compound & symmetry & system & method & result \\
\hline
A15 Mo3Sn & Pm-3n & biaxial ε∥ = +0.8%, (110) plane & PBEsol & mean atomic volume 16.4 Å^3/atom \\
tetragonal SrHfO3 & I4/mcm & -0.75% biaxial strain in the (110) plane & PBEsol & mean atomic volume 13.4 Å^3/atom \\
CoBiSe & Pmn2_1 & at the lattice parameters of CoBiTe & WC & density of states within about 0.2 eV of the Fermi energy 0.496 states/eV per atom \\
Ag3CuPd2Sn2 & Amm2 & - & LAK & density of states within about 0.2 eV of the Fermi energy 0.329 states/eV per atom \\
MgTlO6I & P312 & at a pressure of 16 GPa & HSE06 & change in cell volume -9.033 % \\
GaAl2BP4 & P3m1 & biaxial ε∥ = +1%, (0001) plane & r2SCAN & strain energy per atom 2.378 meV/atom; mean in-plane normal stress in the tension-positive convention 2.090 GPa \\
Mg3Rh3In & R-3m & - & LDA & density of states within about 0.2 eV of the Fermi energy 0.276 states/eV per atom \\
Ba2IrO4 & I4/mmm & strained +1.2% in shear between [100] and [001] & r2SCAN & density of states within about 0.2 eV of the Fermi energy 0.504 states/eV per atom; strain energy per atom 0.299 meV/atom; shear stress σs 0.522 GPa \\